{"compound": "Ta2NbRh9", "space_group": "P4/mmm", "method": "r2SCAN", "mean atomic volume [Å³ per atom]": 14.4}
{"compound": "Pu2Cl5", "space_group": "C2/c", "method": "r2SCAN+rVV10", "theoretical smallest direct band-gap energy E_g,dir [eV]": 0.18, "theoretical band-gap energy (incl. SOC) [eV]": 0.16}
{"compound": "Cs2ZnVS4", "space_group": "Fddd", "method": "r2SCAN+rVV10 shifted to the HSE06 gap", "RI (long-wavelength limit)": 2.04, "optical permittivity ε_opt": 4.16, "589 nm refractive index": 2.19, "optical birefringence (λ → ∞)": 0.202, "birefringence value (Δn) at λ = 589 nm": 0.233, "photon energy at which the direct absorption coefficient reaches 1 μm⁻¹ [eV]": 2.20}
{"compound": "LiPtCd2", "space_group": "Fm-3m", "method": "r2SCAN", "total DOS at the Fermi energy calculated with SOC [per eV per atom]": 0.31}
{"compound": "Na3AlP3O9N", "space_group": "P213", "method": "r2SCAN", "V_zz(Al) [×10²¹ V/m²]": -0.087, "EFG asymmetry parameter η at the Al site": 0.00, "Al NQCC (absolute value) [MHz]": 0.310, "highest-frequency Al NQR line [MHz]": 0.093, "V_zz(P) [×10²¹ V/m²]": 4.20, "EFG asymmetry parameter η at the P site": 0.66}
{"compound": "Cs2YbCl4", "space_group": "I4/mmm", "method": "r2SCAN + spin-orbit coupling", "spin-orbit-induced spin splitting in the valence band [meV]": 0.00, "linear-in-k valence-band spin-splitting parameter [eV Å]": 0.00, "SOC-induced conduction-band spin splitting [meV]": 0.00, "SOC-induced spin-splitting parameter α (conduction band) [eV Å]": 0.00}
{"compound": "K2LaPaTe4", "space_group": "P2/m", "method": "r2SCAN+rVV10", "DOS(E_F) [per eV per atom]": 0.28}
{"compound": "TiSn6F16", "space_group": "C2/c", "method": "r2SCAN+rVV10", "mean atomic volume [Å³ per atom]": 16.0}